DFT results

reaction CHNH2* → CHNH* + H* on Si-terminated ZrSi2(021) (axes c < a < b) by harmonic transition-state theory on optB88-vdW//rev-vdW-DF2 (remark: the same calculation in rev-vdW-DF2 missed its lab check on barriers) -> log10 of the forward rate constant in s⁻¹ (200 °C) 6.0, log10 of the forward rate constant in s⁻¹ (300 °C) 7.2, log10 of the forward rate constant in s⁻¹ (400 °C) 8.1, log10 of the backward rate constant in s⁻¹ (300 °C, per site at unit coverages) 3.0
surface reaction N2(ad) → 2 N(ad) on Ru(0001) with coadsorbed NH (9.8 nm⁻²), 1.02 nm² cell by harmonic transition-state theory on RPBE//rev-vdW-DF2 (remark: the layer rearranges into a higher form than its reference, and a lower one may exist; the barrier may be too high, as the path starts above the reactants' lowest state; the reactant is unbound in this method, so this means little) -> log10 of the forward rate constant in s⁻¹ (200 °C) -17.4, log10 of the forward rate constant in s⁻¹ (300 °C) -12.3, log10 of the forward rate constant in s⁻¹ (400 °C) -8.7
step MoO2Cl2* + Zn* → MoO2Cl* + ZnCl* on Mo(110) with a preadsorbed Zn coverage of 14.3 nm⁻², 1.12 nm² cell by harmonic transition-state theory on r2SCAN+rVV10//rev-vdW-DF2 (remark: the same calculation in rev-vdW-DF2 missed its lab check on clean surfaces' barriers; the barrier may be too low, as DFT didn't follow the whole path; DFT didn't follow the whole path; may be too fast, as any rise to the separated fragments isn't counted) -> log10 of the forward rate constant in s⁻¹ (200 °C, per site at unit coverages) 13.0, log10 of the forward rate constant in s⁻¹ (300 °C, per site at unit coverages) 13.1, log10 of the forward rate constant in s⁻¹ (400 °C, per site at unit coverages) 13.1
the reaction CH2CC* → CH2* + C2* on N-terminated ε-TaN(10-11) by harmonic transition-state theory on r2SCAN+rVV10//rev-vdW-DF2 (remark: the same calculation in rev-vdW-DF2 missed its lab check on barriers) -> log10 of the forward rate constant in s⁻¹ (200 °C) -1.1, log10 of the forward rate constant in s⁻¹ (300 °C) 1.5, log10 of the forward rate constant in s⁻¹ (400 °C) 3.3, log10 of the backward rate constant in s⁻¹ (300 °C, per site at unit coverages) -0.5
surface reaction CCHCHCHCCHO_ads → CCHCHCHC_ads + HCO_ads over Ir(211) by harmonic transition-state theory on rev-vdW-DF2 (remark: this method missed its lab check on barriers) -> log10 of the forward rate constant in s⁻¹ (200 °C) 6.0, log10 of the forward rate constant in s⁻¹ (300 °C) 7.3, log10 of the forward rate constant in s⁻¹ (400 °C) 8.3, log10 of the backward rate constant in s⁻¹ (300 °C, per site at unit coverages) 0.8
the reaction SiBrN(CH3)2* → N(CH3)2* + SiBr* on Si-terminated TaSi2(10-12) by harmonic transition-state theory on r2SCAN+rVV10//rev-vdW-DF2 (remark: the same calculation in rev-vdW-DF2 missed its lab check on barriers) -> log10 of the forward rate constant in s⁻¹ (200 °C) 8.3, log10 of the forward rate constant in s⁻¹ (300 °C) 9.1, log10 of the forward rate constant in s⁻¹ (400 °C) 9.7, log10 of the backward rate constant in s⁻¹ (300 °C, per site at unit coverages) 6.8
ScI* dissociation to Sc* + I* at the Al/Sc-terminated Al3Sc(111) surface by harmonic transition-state theory on optB88-vdW//rev-vdW-DF2 (remark: the same calculation in rev-vdW-DF2 missed its lab check on barriers; no saddle was found on the path) -> log10 of the forward rate constant in s⁻¹ (200 °C) 3.6, log10 of the forward rate constant in s⁻¹ (300 °C) 5.4, log10 of the forward rate constant in s⁻¹ (400 °C) 6.6, log10 of the backward rate constant in s⁻¹ (300 °C, per site at unit coverages) 13.0
splitting of surface-bound MoNF2 into surface-bound MoNF and one fluorine adatom on the (001) face of beta-Mo2N terminated by molybdenum and nitrogen by harmonic transition-state theory on r2SCAN+rVV10//rev-vdW-DF2 (remark: the same calculation in rev-vdW-DF2 missed its lab check on barriers) -> log10 of the forward rate constant in s⁻¹ (200 °C) 6.8, log10 of the forward rate constant in s⁻¹ (300 °C) 8.0, log10 of the forward rate constant in s⁻¹ (400 °C) 8.8, log10 of the backward rate constant in s⁻¹ (300 °C, per site at unit coverages) 7.3